## Al5W (space group P6322, no. 182), substitutional molybdenum impurity at the aluminum site (MoAl) (site 3 of 3), 1/30 substitution
HSE06 results
remark: doubtful: it includes the strain energy of another functional's geometry
substitution energy: 0.8 eV

## Sr3Fe2CoO9 (space group P-3m1), Ta substituting for Sr (site 1 of 2), 1 in 9
r2SCAN results
remark: doubtful
substitution energy: 1.5 eV

## GaInS3 (space group P61, no. 169), substitutional phosphorus impurity at the sulfur site (PS) (site 2 of 3), 1/18 substitution
r2SCAN+D4 results
remark: doubtful: it includes the strain energy of another functional's geometry
substitution energy: 2.3 eV

## BiHfSbZr (space group P-3m1, no. 164), substitutional tin impurity at the antimony site (SnSb) (next to 6 Zr), 1/8 substitution
PET-OMAD-S (machine-learned potential) results
substitution energy: 0.4 eV

## CMgSc2Sn (space group P2/m, no. 10), substitutional cadmium impurity at the magnesium site (CdMg), 1/6 substitution
r2SCAN+D3(BJ)-ATM+SOC results
remark: doubtful: it includes the strain energy of another functional's geometry
substitution energy: 1.2 eV

## Ge2Si5Sn5 (space group Pm, no. 6), substitutional bismuth impurity at the tin site (BiSn) (next to 1 Ge and 3 Sn), 1/10 substitution
PBEsol results
substitution energy: 0.6 eV

## Ag2MnGeS4 (space group I-4), P substituting for S, 1 in 16
HSE06 results
remark: doubtful: it includes the strain energy of another functional's geometry
substitution energy: 2.0 eV

## CZTS (Cu2ZnSnS4) (space group I-42m, no. 121), substitutional cadmium impurity at the zinc site (CdZn), 1/4 substitution
r2SCAN results
substitution energy: 0.5 eV

## TiAl3-type InPd3, substitutional cobalt impurity at the palladium site (CoPd) (site 1 of 2), 1/24 substitution
PBEsol results
substitution energy: 1.0 eV

## InGaSTe (space group P-6m2), As substituting for Te, 1 in 8
r2SCAN+D3(BJ)-ATM results
substitution energy: 0.7 eV

## Pd2Ag7 (space group P-31m), In substituting for Ag (next to 10 Ag and 2 Pd), 1 in 21
HSE06 results
remark: doubtful: it includes the strain energy of another functional's geometry
substitution energy: -0.4 eV

## Ga4Zr5 (space group P63/mcm, no. 193), substitutional lead impurity at the gallium site (PbGa) (8-fold site), 1/16 substitution
PBEsol results
substitution energy: 1.6 eV

## Al8C3N4 (space group R-3m), P substituting for C (6-fold site), 1 in 9
optPBE-vdW results
remark: doubtful: it includes the strain energy of another functional's geometry
substitution energy: 2.0 eV

## CdIn2S2Se2 (space group C2, no. 5), substitutional tellurium impurity at the sulfur site (TeS), 1/10 substitution
HSE06 results
substitution energy: 0.5 eV

## Cl6In2KY (space group R3, no. 146), substitutional thallium impurity at the indium site (TlIn) (site 2 of 2), 1/6 substitution
BEEF-vdW results
remark: doubtful: it includes the strain energy of another functional's geometry
substitution energy: -0.4 eV

## PtRh2Y (space group C2/m, no. 12), substitutional cobalt impurity at the platinum site (CoPt) (site 1 of 2), 1/9 substitution
PBEsol results
substitution energy: 1.5 eV

## Ba2O6SeSr (space group Fm-3m, no. 225), substitutional hydrogen impurity at the oxygen site (HO), 1/24 substitution
r2SCAN results
remark: doubtful: a missing or small moment may come from starting with too little spin, or none
substitution energy: 4.2 eV

## stannite Cu2HgSnTe4, substitutional bromine impurity at the tellurium site (BrTe), 1/16 substitution
r2SCAN results
substitution energy: 0.0 eV

## Co7Ge6Hf4 (space group Im-3m, no. 229), substitutional tungsten impurity at the cobalt site (WCo) (6-fold site), 1/14 substitution
PET-OMat-S (machine-learned potential) results
substitution energy: 1.0 eV

## Ag2Ba3 (space group R-3, no. 148), substitutional calcium impurity at the barium site (CaBa) (14-fold site), 1/18 substitution
PBEsol results
substitution energy: -0.2 eV

## Al3Cu3Ti2 (space group Pmmm, no. 47), substitutional mercury impurity at the aluminum site (HgAl) (site 2 of 3), 1/12 substitution
r2SCAN results
substitution energy: 1.3 eV

## AuGaLa6 (space group C2/m, no. 12), substitutional zinc impurity at the gallium site (ZnGa), 1/4 substitution
r2SCAN+rVV10+SOC results
remark: doubtful: it includes the strain energy of another functional's geometry
substitution energy: 0.8 eV

## Pt5InBi (space group P4/mmm), Sn substituting for Bi, 1 in 4
optB88-vdW results
remark: doubtful: it includes the strain energy of another functional's geometry
substitution energy: -1.1 eV

## Ge5Sn (space group C2221, no. 20), substitutional boron impurity at the germanium site (BGe) (site 2 of 4), 1/20 substitution
r2SCAN results
substitution energy: 1.0 eV